HgCd5S5Se (space group No. 157)
functional: r²SCAN
formation energy from the elements: -0.72 eV per atom

WNb (space group No. 65), (0 1 0) surface, 15.9 Å film
functional: r²SCAN
average DOS within approximately ±0.2 eV of the Fermi level: 0.771 states/eV per atom

CrOCl, sheet
functional: GGA-PBEsol
maximum local spin moment: 2.709 Bohr magnetons

Sc4AlGaN6 (space group C2/m)
functional: GGA-PBEsol
mean atomic volume: 10.5 Å³ per atom